First-principles data

Crystal & Case & Functional & Remark & Φ$_n$ (P pointing away from the interface) [eV] & Electron barrier height for polarization directed toward the interface [eV] & p-type Schottky barrier with polarisation pointing away from the interface [eV] & Depth of the valence-band maximum below the electrode Fermi level (P toward the interface) [eV] \\
\hline
a shorted capacitor of wurtzite AlN (0001) between O-ended RuO2(100) electrodes & 8 cation planes thick, rutile RuO2 strained to fit the film, single domain & RPBE on r2SCAN+rVV10 geometries & the same calculation in HSE06 missed its lab check; an electrode reconstructed; an interface reacted & 3.26 & 1.88 & 1.04 & 2.42 \\
a shorted capacitor of polar (Pca21) Hf0.5Zr0.5O2 (001) between Al(110) electrodes & 8 cation planes thick, ordered alloy, fcc Al strained to fit the film, abrupt single-domain model, polarization counted from cubic fluorite & HSE06 band edges on the r2SCAN+rVV10 line-up & this method missed its lab check; the electrode is strained by up to 6.9%; an electrode reconstructed & 1.43 & 1.73 & 4.35 & 4.05 \\
short-circuited TaN(111)/HfO$_2$(001)/TaN(111) capacitor with a polar Pca2_1 film and N-terminated electrodes & d = 8 cation planes, B1-phase TaN strained to be commensurate with the film, one domain, abrupt junctions, P referred to the cubic fluorite parent phase & PBEsol on r2SCAN+rVV10 geometries & the same calculation in HSE06 missed its lab check; an electrode reconstructed & 1.49 & 2.90 & 3.00 & 1.60 \\
wurtzite Al$_{0.75}$Y$_{0.25}$N(0001) film sandwiched between two Cu(111) electrodes under short-circuit boundary conditions & single-domain ordered-alloy slab with 8 cation planes, minority cations forming zigzag chains, fcc copper strained to fit the slab, atomically abrupt interfaces & RPBE on r2SCAN+rVV10 geometries & the same calculation in HSE06 missed its lab check & 1.25 & 1.36 & 1.60 & 1.50 \\